| crystal | system | functional | remark | initial-state Si 2p binding energy shift due to the defect, for a single atom 3.9 Å from the defect centre [eV] | change in Si 2p binding energy on introducing the defect (initial-state model, single atom, lower in value of 2 kinds of site 4.0 Å from the defect centre) [eV] | initial-state contribution to the defect-induced Si 2p binding-energy shift ΔEB of an individual atom 4.0 Å from the defect center (algebraically higher of 2 distinct shifts at that distance) [eV] | initial-state O 1s binding energy shift due to the defect, for a single atom 4.1 Å from the defect centre [eV] | initial-state Si 2p binding energy shift due to the defect, for a single atom 4.1 Å from the defect centre [eV] |
|---|---|---|---|---|---|---|---|---|
| structural model 3 of SiO2 on (001)-oriented Si | Si vacancy (charge 0; 0.6 Å into the Si from the interface; nearest its centre are Si at 1.8 Å, O at 1.9 Å and O at 1.9 Å) in a stack | PBEsol on HSE06 geometries | atoms' shifts narrowly missed their lab check; one small model of the interface; includes a wider rearrangement of the stack; atoms move off their sites | 0.23 | -0.19 | 0.31 | 0.17 | 0.44 |